{"formula": "FeW4(N2)2(N3)22Br", "sg": "P1", "case": "(010) surface", "xc": "r²SCAN+rVV10", "remark": "perhaps lowered by a distortion", "surface energy [J/m2]": 0.18}
{"formula": "Mg2PI", "sg": "Pna21", "case": "(011) surface", "xc": "r2SCAN", "surface energy [J/m2]": 0.41}